Q: What does RPA@r²SCAN give for ZrVCr4 [F-43m]?
A: The mixing energy relative to ZrCr₂ and VCr₂ in the Fd-3m structure is 6.429 meV atom⁻¹.